DFT results

Within DFT-r2SCAN, orthorhombic InAl₂NP₂ in Imm2, No. 44 (remark: doubtful) is found to have a hole conductivity effective mass (directional harmonic mean) of 0.329 m0. CaMgTeSO8 in P3m1 was studied in vdW-DF3-opt1 (remark: doubtful), where its hole conductivity effective mass (directional harmonic mean) equals 2.991 m0. beta-NaS in P63/mmc was studied in PBEsol+D3, where its hole conductivity effective mass (directional harmonic mean) equals 0.871 m0. Within DFT-PBEsol, triclinic Na₄MoN₂S₂ in P-1, No. 2 (remark: doubtful) is found to have a hole conductivity effective mass (directional harmonic mean) of 4.130 m0. Within TM, monoclinic Pb₄SnS₂Se₃ in Cm, No. 8 (remark: doubtful: the gap is so narrow that the bands may be inverted) is found to have a hole conductivity effective mass (directional harmonic mean) of 0.104 m0. beta-InSe was studied in r²SCAN+rVV10, where its hole conductivity effective mass (directional harmonic mean) equals 0.220 m0. In experiments on InSe (hexagonal), the hole mass is 0.5 m_e (in the basal plane). Within DFT (LDA), BiSb5Se6Te3 in Cm is found to have a hole conductivity effective mass (directional harmonic mean) of 0.237 m0. orthorhombic AgHS in Aem2, No. 39 was studied in rev-vdW-DF2 (remark: doubtful), where its hole conductivity effective mass (directional harmonic mean) equals 0.494 m0. monoclinic Cs₂SnZn₂Te₄ in C2/m, No. 12 was studied in DFT-r2SCAN, where its hole conductivity effective mass (directional harmonic mean) equals 0.776 m0. A sheet of ZrSe2 in P63mc (3 layers) was studied in r²SCAN+D3(BJ), where its hole conductivity effective mass (directional harmonic mean) equals 0.204 m0. Within DFT-PBEsol, cubic LiTaCoGa in F-43m, No. 216 is found to have a hole conductivity effective mass (directional harmonic mean) of 0.466 m0, a shear modulus (VRH average) of 103.3 GPa, a VRH-averaged elastic modulus E of 257.8 GPa, a c11 of 268.3 GPa and a c12 of 121.6 GPa. Within DFT-r2SCAN, tetragonal Mg₂PbSiP₄ in I-4, No. 82 is found to have a hole conductivity effective mass (directional harmonic mean) of 0.347 m0, a shear modulus (VRH average) of 31.03 GPa, a VRH-averaged elastic modulus E of 80.41 GPa, an energy relative to the composition-weighted average of MgSiP₂ and MgPbP₂ in their I-42d forms of 3.774 meV per atom, a Poisson's ratio (Voigt–Reuss–Hill average) of 0.296 and an isotropic aggregate VP of 5.447 km s⁻¹. monoclinic Ca₃Nb₂O₈ in C2/m, No. 12 was studied in DFT-PBEsol, where its hole conductivity effective mass (directional harmonic mean) equals 2.391 m0. Within r²SCAN+rVV10+SOC, orthorhombic CsCuSe in Cmcm, No. 63 (remark: doubtful) is found to have a hole conductivity effective mass (directional harmonic mean) of 0.659 m0. MgZn2HgTe4 in I-4 was studied in DFT-HSE06, where its hole conductivity effective mass (directional harmonic mean) equals 0.241 m0. orthorhombic SnHg₃Se₄ in Pmn2₁, No. 31 was studied in DFT-r2SCAN (remark: doubtful), where its hole conductivity effective mass (directional harmonic mean) equals 0.670 m0.